Computed values

r²SCAN+rVV10 gives the reaction [C4H9S]* + AlH3(NMe3) → H* + [C4H9S]AlH2(NMe3) (AlH3(NMe3) = trihydrido(trimethylamine)aluminium) at a full inhibitor layer of butanethiol (bound by BuSH → C4H9S* + ½ H2; 6.1 per nm²), less one molecule per cell, on bare Cu(111) (1.48 nm² cell) a reacting Al-S distance at the transition state of 3.03 Å, a reacting Al-H distance at the transition state of 1.66 Å, a reacting H-Cu distance at the transition state of 3.11 Å and a reacting S-Cu distance at the transition state of 2.27 Å.